DFT results

At the HISS level, F-decorated O vacancy near the interface of amorphous HfO2 on amorphous Al2O3 (1.9 Å into the amorphous HfO2 from interface 1) (remark: one site in one model; a nearby site is lower; a lower state of another sort isn't counted; not checked against measurements) shows a F binding energy at fixed charge state q = +1 (free-atom reference, positive = bound) of 7.24 eV.

At the r²SCAN level, N substituting for O, with F added, near the a-Al2O3/a-InGaZnO4 interface (0.2 Å into the amorphous InGaZnO4 from interface 1) (remark: one site in one model; includes a wider rearrangement of the stack; its depth differs with its charge; not checked against measurements) shows an E_b(F) at E_F = E_V of a-InGaZnO4 (vs. free F atom, E_b > 0 means bound) of 3.62 eV and a F binding energy with E_F at midgap of a-InGaZnO4 (free-atom reference, positive = bound) of 4.37 eV.